DFT results

Mg2Ti3O8 (P63mc), (11-20) surface by DFT (r2SCAN) => surface energy per unit area 1.37 J/m^2
Ag8Ru8O27 (#160), (01-12) surface plane by DFT (r2SCAN) => surface energy per unit area 0.90 J/m^2
Sc3Ag2Zn2 (Immm), (001) surface by DFT (r2SCAN) => surface energy per unit area 1.22 J/m^2
Be2SiS2Br4 (#72), (100) surface plane by DFT (r2SCAN) => surface energy per unit area 0.03 J/m^2